* (110)-oriented monoclinic ordered PbSe0.8Te0.2 surface (C2/m), t_film = 8.2 Å: DFT (r2SCAN) (remark: doubtful: it includes the strain energy of another functional's geometry) surface energy per unit area 0.4 J m⁻²
* tetragonal Al6GaBP8 (I-4m2), neutral B on the P site (B_P) (next to 3 Al and 1 Ga), 32-atom supercell, referenced to the pure elements: r2SCAN+D4 (remark: doubtful: it includes the strain energy of another functional's geometry) energy of formation 3.8 eV
* NaLiTaNbO6 (R3), neutral Nb vacancy, 40-atom cell, from the pure elements: r2SCAN+rVV10 (remark: doubtful: it includes the strain energy of another functional's geometry) energy of formation 18.2 eV
* Ca6SiGeN2 (Fm-3m): DFT (PBEsol) volume per atom 21 Å³/atom
* monoclinic ordered GaTe0.5Se0.5 (Cm): PBE+D3(BJ) mean density of states in a window of roughly ±0.2 eV centred on EF 0.016 states/eV per atom
* (11-20)-oriented rhombohedral TlBiSeTe surface (R3m), t_film = 6.6 Å: HSE06@PBE calculated bandgap energy 0.6 eV
* hexagonal La2PtZnGe2 (P-6m2), neutral Ge monovacancy (V_Ge) (next to 3 Pt), 24-atom simulation cell: DFT (PBEsol) average nearest-neighbor outward relaxation at the defect site 0.019 Å, largest atomic shift in the host crystal 0.058 Å
* (110)-oriented tetragonal IrCoCdSi surface (P4mm), t_film = 4.0 Å: optB88-vdW net spin moment 0.3 μB per atom